Calculated properties

a mean-field microkinetic model on RPBE//rev-vdW-DF2 (worse than guessing on published processes) gives thermal ALD of Rh on Rh(100) from Rh(CH2CHCH2)(CO)2, then O2, then H2 (doses: 10 Pa for 2 s then 100 Pa for 10 s then 100 Pa for 10 s, with 5 s purges) (remark: this model missed its lab check; the model has no sink for the precursor's carbon, so any that stays limits growth; saturation is unsure, as dense layers rebuild the surface; self-limited growth; the outcome rests on a by-product's vapour pressure, which is very unsure) a net growth per cycle (GPC) of Rh at 400 °C of 1.2 atoms/nm².